Calculated properties

r2SCAN gives monoclinic SrPdGeO5 [C2/c] an enthalpy of formation of -1.71 eV atom⁻¹.
r2SCAN gives orthorhombic Co3Ge [Cmcm] an unscreened Drude ħω_p of 5.26 eV, a smallest principal value of unscreened ħω_p of 4.67 eV, a lowest plasmon frequency of 20.36 eV, a solar absorptivity of the opaque material of 39 %, a fraction of daylight transmitted by a 10-nm-thick film of 22 % and a hyperbolic window width of 0.00 eV.